Formula	System	Theory	Remark	ΔE of dissociation at 0 K [eV]
the gas-phase dissociation MgBr2⁺ → MgBr⁺ + Br	-	ωB97M-V//ωB97X-D3(BJ)	not checked against measurements	1.24
the gas-phase dissociation TaCl4(NH2)⁺ → TaCl4 + NH2⁺	-	ωB97M-V//ωB97X-D3(BJ)	not checked against measurements	5.16
breakup of the free negative ion FeH$_{2}$(CO)⁻ into FeH(CO)⁻ and H fragments	-	ωB97M-V//ωB97X-D3(BJ)	not checked against measurements; spin-contaminated	2.75
gas-phase dissociation Co(CO)(NO)(CNMe)⁻ → Co(CO)(NO)⁻ + CNMe	CNMe: methyl isocyanide	ωB97M-V//ωB97X-D3(BJ)	not checked against measurements; the double hybrid and the other functionals disagree; spin-contaminated	0.93
anion dissociation (GaF(NH$_{2}$)⁻ → Ga(NH$_{2}$) + F⁻, gas phase)	-	ωB97M-V//ωB97X-D3(BJ)	not checked against measurements	2.21
the gas-phase dissociation IrCp(CO)⁺ → Ir(CO) + Cp⁺	-	ωB97M-V//ωB97X-D3(BJ)	not checked against measurements	4.61
gas-phase dissociation SnMeI⁺ → SnI⁺ + CH3	-	ωB97M-V//ωB97X-D3(BJ)	not checked against measurements	1.06
the gas-phase dissociation NiPr⁺ (rearranged) → (CH3)2CN + H⁺	parent molecule: isopropylnitrene	ωB97M-V//ωB97X-D3(BJ)	not checked against measurements	8.21
gas-phase dissociation SnEt⁺ → Sn⁺ + C2H5	-	ωB97M-V//ωB97X-D3(BJ)	not checked against measurements	2.42
the gas-phase dissociation AuMe(N2)⁻ → Au(N2)⁻ + CH3	-	ωB97M-V//ωB97X-D3(BJ)	not checked against measurements	1.21
CdBr$_{2}$⁺ → CdBr⁺ + Br (gas phase)	-	ωB97M-V//ωB97X-D3(BJ)	not checked against measurements	1.32
gas-phase dissociation SiMe(OH)2⁻ → SiMe(OH) + OH⁻	-	ωB97M-V//ωB97X-D3(BJ)	not checked against measurements	3.20
the gas-phase dissociation hfac⁻ → CF3C(O)CHCO + CF3⁻	parent molecule: the neutral radical of the hexafluoroacetylacetonato ligand	ωB97M-V//ωB97X-D3(BJ)	not checked against measurements	3.16
gas-phase dissociation GaBr3(NCMe)⁺ → GaBr2(NCMe)⁺ + Br	NCMe: acetonitrile	ωB97M-V//ωB97X-D3(BJ)	not checked against measurements	0.75
fragmentation of gas-phase MnCl(CO)$_{2}$⁺ to CO⁺ and neutral MnCl(CO)	-	ωB97M-V//ωB97X-D3(BJ)	not checked against measurements	7.90
the gas-phase dissociation SeOCl2⁺ → SeCl2⁺ + O	-	ωB97M-V//ωB97X-D3(BJ)	not checked against measurements	2.04